DFT results

LaSbS₃ in P2₁/c by r²SCAN+rVV10 => mean electron effective mass 1.20 m_e
Ag₂Ba₂Te₃ in C2/m by r²SCAN+rVV10 => electron mass (along b) 0.31 m_e, electron mass (at 13° from [101]) 0.34 m_e, electron mass (at 2° from [10−1]) 3.8 m_e
Zn₂Cu₅ in C2/c by r2SCAN => interband ε2 (3 eV) 6.3, interband ε2 (5 eV) 6.6
Mn₂LaGeP in I4mm by r2SCAN => plasma frequency 1.94 eV, rms Fermi velocity 2.62 ×10⁵ m/s, resistivity times mean free path 36.5 ×10⁻¹⁶ Ω m², lowest plasma frequency 1.73 eV, highest plasma frequency 2.29 eV, resistivity times mean free path along best axis 28.3 ×10⁻¹⁶ Ω m²
IrHfYO₆ in P3̄1c by r2SCAN => electron mass (in the ab plane) 3.6 m_e
Ni2GaP in P21/c by r2SCAN => field gradient Vzz (Ga) 5.32 ×10²¹ V/m², field gradient's asymmetry (Ga) 0.68, quadrupole coupling size (Ga) 22.0 MHz, highest NQR line (Ga) 11.8 MHz, field gradient Vzz (P) -3.28 ×10²¹ V/m², field gradient's asymmetry (P) 0.22
Sr5TeSe4 in I4/m by r²SCAN+rVV10 => mean electron effective mass 0.39 m_e
ZnNi₂P₂ in C2/m by r2SCAN => unscreened plasma energy of free electrons 5.04 eV, least unscreened plasma energy over polarisations 4.25 eV, lowest plasmon 18.85 eV, sunlight absorbed by an opaque piece 47 %, daylight through a 10 nm film 25 %, width of hyperbolic range 0.00 eV
Zn₆AgIr in Pmm2 by r2SCAN => unscreened plasma energy of free electrons 5.92 eV, least unscreened plasma energy over polarisations 4.34 eV, lowest plasmon 13.66 eV, plasmonic quality −ε1/ε2 at 633 nm 0.37, sunlight absorbed by an opaque piece 35 %, daylight through a 10 nm film 27 %
Co₂CaSiB in I4mm by r2SCAN => states at the Fermi level per eV per atom of its element (Ca 3d) 0.28, states at the Fermi level per eV per atom of its element (Co 3d) 0.56, states at the Fermi level per eV per atom of its element (Si 3p) 0.33, states at the Fermi level per eV per atom of its element (B 2p) 0.18
C11H10O3N2S in Cm by r²SCAN+rVV10 => mean electron effective mass 12.00 m_e
Li2YScAg2In2 in P-4m2 by r2SCAN => states at the Fermi level per eV per atom of its element (Y 4d) 0.45, states at the Fermi level per eV per atom of its element (Sc 3d) 0.54, states at the Fermi level per eV per atom of its element (Ag 4d) 0.022, states at the Fermi level per eV per atom of its element (In 5s) 0.002, states at the Fermi level per eV per atom of its element (In 5p) 0.084
Zn₂CuSc in F4̄3m by r2SCAN => wavelength (dip in reflectance) 410 nm, reflectance (dip in reflectance) 34 %
Fr2RuO2F4 in C2/m, 99Ru Mössbauer spectrum by r2SCAN => isomer shift against Ru metal (Ru) 0.12 mm/s, quadrupole coupling (Ru) -0.97 mm/s, field gradient Vzz (Ru) -12.5 ×10²¹ V/m², field gradient's asymmetry (Ru) 0.03
CoScP in P6̄2m by r2SCAN => nearest neighbours (Co–P) 2.37 Å, nearest neighbours (Sc–P) 2.59 Å
Fe₆GeB₂ in Immm by r2SCAN => log moment slope with log volume 0.85, hydrostatic bulk modulus 181 GPa
AgCuZnGeTe4 in I-4 by r²SCAN+rVV10 => states at the Fermi level per eV per atom of its element (Ag 4d) 0.016, states at the Fermi level per eV per atom of its element (Cu 3d) 0.041, states at the Fermi level per eV per atom of its element (Zn 3d) 0.001, states at the Fermi level per eV per atom of its element (Ge 4s) 0.018, states at the Fermi level per eV per atom of its element (Ge 4p) 0.002, states at the Fermi level per eV per atom of its element (Te 5s) 0.001
SrPbCdO2Cl2 in Cm by r²SCAN with spin–orbit coupling => valence spin splitting 5 meV, valence spin splitting coefficient α 0.11 eV Å, conduction spin splitting 82 meV
Fe₃Ba₂O₈ in P1̄ by r²SCAN+U shifted to the HSE06 gap => theoretical onset above band gap 0.32 eV, onset of direct absorption at 10 per μm 2.65 eV, direct absorption at 589 nm 0.00 per μm, efficiency of an ideal solar cell 0.5 μm thick by direct absorption 11.3 %
MoCrO₄F in P4/nmm by r²SCAN+U => electron mass (in the ab plane) 3.8 m_e, electron mass (along c) 1.2 m_e
PtRu₂W in P4/mmm by r2SCAN => resistivity times mean free path along worst axis 12.7 ×10⁻¹⁶ Ω m²
U₂KRb₂O₇ in Cmcm by r²SCAN+U => distance to the next valence band of its spin 0.00 eV, distance to the valence top of the other spin 0.91 eV
AuNi₂Nb₂ in P4/mbm by r2SCAN => states at Fermi level with spin-orbit coupling 0.79 per eV per atom
NiAgF₄ in P2₁/c by HSE06 => theoretical least direct gap 2.23 eV